Calculated properties

Q: What does r2SCAN give for the Na-Li-Sn compound Na₂LiSn (F-43m) (element: Na)?
A: The sodium binding energy (weakest-bound atom) is 0.85 eV, the extraction voltage of the most weakly bound Na atom is 0.85 V, the negative of the relaxation volume of the lowest-energy Na vacancy is 12.5 Å³ and the change in total magnetic moment of the cell on removing one Na atom is 0.00 μB.